Calculated properties

Compound	Space group	System	Theory	Remark	Result
Sc4OsCl4	C2/c	electrons	HSE06 + SOC	The electrons are so heavy that they may hop rather than move in bands, which the calculation assumes	thermopower S with 1e+18 carriers/cm³ at room temperature -739 μV/K; thermopower S with 1e+19 carriers/cm³ at room temperature -540 μV/K; thermopower S with 1e+20 carriers/cm³ at room temperature -344 μV/K; thermopower S with 1e+21 carriers/cm³ at room temperature -155 μV/K
AlY$_3$O$_6$	Cmc2$_1$, #36	free holes	r2SCAN + SOC	-	thermopower S with 1e+18 carriers/cm³ at room temperature 654 μV/K; thermopower S with 1e+19 carriers/cm³ at room temperature 456 μV/K; thermopower S with 1e+20 carriers/cm³ at room temperature 261 μV/K; thermopower S with 1e+21 carriers/cm³ at room temperature 80 μV/K
monoclinic WO3	P21/c	electrons	HSE06 + SOC	-	thermopower S with 1e+18 carriers/cm³ at room temperature -506 μV/K; thermopower S with 1e+19 carriers/cm³ at room temperature -314 μV/K; thermopower S with 1e+20 carriers/cm³ at room temperature -148 μV/K; thermopower S with 1e+21 carriers/cm³ at room temperature -25 μV/K
AuLa$_2$As$_2$O	C2/m, #12	free holes	HSE06 + SOC	-	thermopower S with 1e+18 carriers/cm³ at room temperature 415 μV/K; thermopower S with 1e+19 carriers/cm³ at room temperature 230 μV/K; thermopower S with 1e+20 carriers/cm³ at room temperature 76 μV/K
Ta$_2$La$_2$CaN$_6$	I4/mmm, #139	free holes	r2SCAN + SOC	The undoped crystal's own electrons and holes change the coefficient by 10 μV/K or more up to 10¹⁸ per cm³ at 300 K, up to 10¹⁹ at 600 K and up to 10²⁰ at 900 K, and the second set's often at heavier doping and lower temperature too. Those values, of which some even have their sign reversed, hang on the gap, and on giving electrons and holes the same relaxation time. r2SCAN usually makes a gap too narrow. HSE06 gives these bands a gap of 0.78 eV	thermopower S with 1e+18 carriers/cm³ at room temperature 477 μV/K; thermopower S with 1e+19 carriers/cm³ at room temperature 324 μV/K; thermopower S with 1e+20 carriers/cm³ at room temperature 129 μV/K; thermopower S with 1e+21 carriers/cm³ at room temperature 36 μV/K
CuLaSrTe$_2$S	Cmcm, #63	electrons as charge carriers	HSE06 + SOC	-	thermopower S with 1e+18 carriers/cm³ at room temperature -409 μV/K; thermopower S with 1e+19 carriers/cm³ at room temperature -218 μV/K; thermopower S with 1e+20 carriers/cm³ at room temperature -70 μV/K
Ca5Ta4O15	P-3c1	holes	r2SCAN + SOC	The holes are so heavy that they may hop rather than move in bands, which the calculation assumes	thermopower S with 1e+18 carriers/cm³ at room temperature 786 μV/K; thermopower S with 1e+19 carriers/cm³ at room temperature 588 μV/K; thermopower S with 1e+20 carriers/cm³ at room temperature 390 μV/K; thermopower S with 1e+21 carriers/cm³ at room temperature 191 μV/K
NaGaH3BP2O10	C2/c	electrons	r2SCAN + SOC	-	thermopower S with 1e+18 carriers/cm³ at room temperature -409 μV/K; thermopower S with 1e+19 carriers/cm³ at room temperature -218 μV/K; thermopower S with 1e+20 carriers/cm³ at room temperature -71 μV/K
r-BS	R-3m	holes	HSE06 + SOC	-	thermopower S with 1e+18 carriers/cm³ at room temperature 479 μV/K; thermopower S with 1e+19 carriers/cm³ at room temperature 283 μV/K; thermopower S with 1e+20 carriers/cm³ at room temperature 110 μV/K; thermopower S with 1e+21 carriers/cm³ at room temperature 25 μV/K
SnBa$_2$SbAs	P2$_1$/m, #11	free holes	HSE06 + SOC	-	thermopower S with 1e+18 carriers/cm³ at room temperature 449 μV/K; thermopower S with 1e+19 carriers/cm³ at room temperature 262 μV/K; thermopower S with 1e+20 carriers/cm³ at room temperature 103 μV/K; thermopower S with 1e+21 carriers/cm³ at room temperature 17 μV/K
C$_6$H$_3$Li$_2$N$_3$O$_7$	P2$_1$, #4	free holes	r2SCAN + SOC	The holes are so heavy that they may hop rather than move in bands, which the calculation assumes	thermopower S with 1e+18 carriers/cm³ at room temperature 747 μV/K; thermopower S with 1e+19 carriers/cm³ at room temperature 549 μV/K; thermopower S with 1e+20 carriers/cm³ at room temperature 350 μV/K; thermopower S with 1e+21 carriers/cm³ at room temperature 150 μV/K
Sr$_5$As$_3$O$_{12}$F	P6$_3$/m, #176	free holes	r2SCAN + SOC	The holes are so heavy that they may hop rather than move in bands, which the calculation assumes	thermopower S with 1e+18 carriers/cm³ at room temperature 744 μV/K; thermopower S with 1e+19 carriers/cm³ at room temperature 545 μV/K; thermopower S with 1e+20 carriers/cm³ at room temperature 348 μV/K; thermopower S with 1e+21 carriers/cm³ at room temperature 159 μV/K
TaCaBaN$_3$	Cmcm, #63	free holes	r2SCAN + SOC	-	thermopower S with 1e+18 carriers/cm³ at room temperature 657 μV/K; thermopower S with 1e+19 carriers/cm³ at room temperature 461 μV/K; thermopower S with 1e+20 carriers/cm³ at room temperature 278 μV/K; thermopower S with 1e+21 carriers/cm³ at room temperature 123 μV/K
perovskite zinc metagermanate	Pnma, #62	free holes	r2SCAN + SOC	-	thermopower S with 1e+18 carriers/cm³ at room temperature 722 μV/K; thermopower S with 1e+19 carriers/cm³ at room temperature 524 μV/K; thermopower S with 1e+20 carriers/cm³ at room temperature 330 μV/K; thermopower S with 1e+21 carriers/cm³ at room temperature 155 μV/K
Ca(SCN)2·2H2O	Pnma	holes	HSE06 + SOC	-	thermopower S with 1e+18 carriers/cm³ at room temperature 710 μV/K; thermopower S with 1e+19 carriers/cm³ at room temperature 511 μV/K; thermopower S with 1e+20 carriers/cm³ at room temperature 313 μV/K; thermopower S with 1e+21 carriers/cm³ at room temperature 121 μV/K
LiNH$_3$I	Cmc2$_1$, #36	free holes	HSE06 + SOC	-	thermopower S with 1e+18 carriers/cm³ at room temperature 600 μV/K; thermopower S with 1e+19 carriers/cm³ at room temperature 403 μV/K; thermopower S with 1e+20 carriers/cm³ at room temperature 216 μV/K; thermopower S with 1e+21 carriers/cm³ at room temperature 79 μV/K